DFT results

We ran r2SCAN+rVV10 on dicarbonyl(methylcyclopentadienyl)(nitrosyl)molybdenum adsorbed on a full inhibitor layer of aniline (bound by aniline → C6H6N* + ½ H2; 2.6 per nm²), less one molecule per cell, on bare Mo(110) (1.54 nm² cell) (remark: the adsorbed molecule has taken so much charge that it has all but reacted) and found that its shortest distance from the molecule's C to the surface's Mo is 2.11 Å, its shortest distance from the molecule's Mo to the surface's Mo is 2.68 Å, its shortest distance from the molecule's N to the surface's Mo is 1.98 Å, its height of the precursor's Mo above the undisturbed layer's top heavy atom is 0.0 Å and its net Bader charge of the adsorbed molecule is -3.06 e.